Calculated properties

formula & symmetry & system & method & result \\
\hline
Au2 Nb1 & #71 & - & SCAN & density of states N(E) averaged over approximately E_F ± 0.2 eV 0.475 states/eV per atom; mean carrier speed at the Fermi energy 4.426 10⁵ m/s \\
Nb1 Ni2 Ti1 Zn2 & #164 & under 5 GPa pressure & rVV10 & density of states N(E) averaged over approximately E_F ± 0.2 eV 0.463 states/eV per atom \\
Ni5 Pt1 & #187 & - & DFT-PBEsol & density of states N(E) averaged over approximately E_F ± 0.2 eV 2.002 states/eV per atom; spin polarisation near the Fermi level -81.63 %; maximum local spin moment 0.728 μB \\
TiTaGaC & P-3m1 & +3% biaxial strain in the (0001) plane, other dimensions held & HISS & density of states N(E) averaged over approximately E_F ± 0.2 eV 0.262 states/eV per atom; E_strain 35.92 meV per atom; mean in-plane stress (negative in compression) 12.73 GPa \\
CaAuLi & Imm2 & at 6 GPa & rVV10 & density of states N(E) averaged over approximately E_F ± 0.2 eV 0.462 states/eV per atom \\
W5Pt & Cmmm & - & rev-vdW-DF2 & density of states N(E) averaged over approximately E_F ± 0.2 eV 0.879 states/eV per atom \\
WRuAl2 & P4/mmm & - & vdW-DF-cx & density of states N(E) averaged over approximately E_F ± 0.2 eV 0.723 states/eV per atom; mean carrier speed at the Fermi energy 4.533 10⁵ m/s \\
Fe1 Ni4 Pd1 & #216 & - & DFT-r2SCAN & density of states N(E) averaged over approximately E_F ± 0.2 eV 0.982 states/eV per atom; spin polarisation near the Fermi level -70.78 %; Hill shear modulus 88.53 GPa; VRH Young's modulus 230.9 GPa; C11 298.4 GPa; C12 145.2 GPa \\
Ge1 La2 Ru1 & #38 & - & DFT-PBEsol & density of states N(E) averaged over approximately E_F ± 0.2 eV 0.699 states/eV per atom; mean carrier speed at the Fermi energy 3.287 10⁵ m/s; Hill shear modulus 19.47 GPa; VRH Young's modulus 53.38 GPa; VRH Poisson's ratio 0.371; longitudinal wave velocity of the polycrystalline aggregate 3.495 km s⁻¹ \\
Ru1 Zr2 & #164 & in the Ta2Ru lattice & rev-vdW-DF2 & density of states N(E) averaged over approximately E_F ± 0.2 eV 1.048 states/eV per atom \\
Bi1 Cu5 & #12 & - & rev-vdW-DF2 & density of states N(E) averaged over approximately E_F ± 0.2 eV 0.289 states/eV per atom \\
Ga2 Lu1 Sr1 Zn2 & #164 & - & r2SCAN+rVV10 & density of states N(E) averaged over approximately E_F ± 0.2 eV 0.370 states/eV per atom \\
Nb1 P1 Sb1 W1 & #44 & in the NbWAsP lattice & DFT-HSE06 & density of states N(E) averaged over approximately E_F ± 0.2 eV 0.298 states/eV per atom; mean carrier speed at the Fermi energy 6.126 10⁵ m/s \\
ε1-Cu3Ge & #59 & - & r2SCAN+SOC & density of states N(E) averaged over approximately E_F ± 0.2 eV 0.265 states/eV per atom \\
Ag2 Ru1 Zr1 & #123 & - & DFT-PBEsol & density of states N(E) averaged over approximately E_F ± 0.2 eV 0.143 states/eV per atom; Hill shear modulus 74.43 GPa; VRH Young's modulus 194.4 GPa; C11 247.5 GPa; C12 177.0 GPa; C13 110.1 GPa \\
In5 N4 & #166 & - & HSE06+D3(BJ) & density of states N(E) averaged over approximately E_F ± 0.2 eV 0.069 states/eV per atom \\
Ag1 Se2 Tl1 & #166 & - & DFT-r2SCAN & density of states N(E) averaged over approximately E_F ± 0.2 eV 0.602 states/eV per atom; mean carrier speed at the Fermi energy 4.894 10⁵ m/s \\
TiHfSSe3 & P3m1 & at 1 GPa & rVV10 & density of states N(E) averaged over approximately E_F ± 0.2 eV 0.179 states/eV per atom \\
Ta4 W3 & #139 & - & MS-PBEl & density of states N(E) averaged over approximately E_F ± 0.2 eV 0.854 states/eV per atom \\
Al2 Fe1 Mn1 & #123 & - & r2SCAN-L & density of states N(E) averaged over approximately E_F ± 0.2 eV 0.655 states/eV per atom; mean carrier speed at the Fermi energy 2.860 10⁵ m/s; spin polarisation near the Fermi level -58.94 %; maximum local spin moment 2.344 μB \\
Cu1 In4 Rh3 & #123 & - & BLYP & density of states N(E) averaged over approximately E_F ± 0.2 eV 0.409 states/eV per atom \\
Mo1 Si1 Ti1 & #46 & - & DFT-PBEsol & density of states N(E) averaged over approximately E_F ± 0.2 eV 0.696 states/eV per atom; Hill shear modulus 112.2 GPa; VRH Young's modulus 283.7 GPa; Drude ħω_p (rms average over x, y and z) 2.320 eV; directionally averaged resistivity–mean free path product 25.64 10⁻¹⁶ Ω m²; VRH Poisson's ratio 0.265 \\
Ag1 Al3 Cu1 Pt1 & #25 & - & DFT-PBEsol & density of states N(E) averaged over approximately E_F ± 0.2 eV 0.386 states/eV per atom; Drude ħω_p (rms average over x, y and z) 6.986 eV; directionally averaged resistivity–mean free path product 9.486 10⁻¹⁶ Ω m² \\
Au4 V1 & #139 & ε_biax = +1.5% in the (001) plane & r2SCAN-L & density of states N(E) averaged over approximately E_F ± 0.2 eV 0.685 states/eV per atom; E_strain 2.468 meV per atom; mean in-plane stress (negative in compression) 1.574 GPa \\
Al2 Ru1 Ti1 & #225 & - & DFT-HSE06 & density of states N(E) averaged over approximately E_F ± 0.2 eV 0.803 states/eV per atom; spin polarisation near the Fermi level 80.05 %; maximum local spin moment 0.389 μB \\
ScCo3B2 & P6/mmm & - & HSE12s & density of states N(E) averaged over approximately E_F ± 0.2 eV 0.241 states/eV per atom \\
TiFeIrZn & F-43m & - & PBEsol+SOC & density of states N(E) averaged over approximately E_F ± 0.2 eV 0.913 states/eV per atom; maximum local spin moment 1.221 μB; maximum absolute local orbital moment 0.098 μB \\
Hf1 Se2 Te2 Zr1 & #164 & - & optB88-vdW & density of states N(E) averaged over approximately E_F ± 0.2 eV 0.271 states/eV per atom; Hill shear modulus 20.09 GPa; VRH Young's modulus 49.61 GPa; C11 90.29 GPa; C12 19.09 GPa; C13 11.86 GPa \\
Ag2 As1 Ni3 & #166 & - & optB88-vdW & density of states N(E) averaged over approximately E_F ± 0.2 eV 0.694 states/eV per atom \\
LaNiC2 & Amm2 & - & DFT-HSE06 & density of states N(E) averaged over approximately E_F ± 0.2 eV 0.320 states/eV per atom; mean carrier speed at the Fermi energy 4.297 10⁵ m/s \\
Al2 Mo1 Ti2 & #38 & - & r2SCAN+rVV10 & density of states N(E) averaged over approximately E_F ± 0.2 eV 0.677 states/eV per atom \\
Se1 Ti2 & #194 & - & mBEEF & density of states N(E) averaged over approximately E_F ± 0.2 eV 0.697 states/eV per atom \\